DFT results

At the vdW-DF-cx level, orthorhombic Zr2Co2Au intermetallic in Immm, No. 71 shows a net spin moment of 0.08 μB per atom.
According to r2SCAN, tetragonal NiPtAuZn intermetallic in P4/mmm, No. 123 (no spin) has a volume per atom of 14.1 A^3/atom.
According to PBEsol, tetragonal NaLiMoO4 (sodium lithium molybdenum oxide) in I-4, No. 82 has a me* of 4.56 m_0.
At the LDA+SOC level, cubic LaCu5 intermetallic in F-43m, No. 216 shows a volume per atom of 14.3 A^3/atom.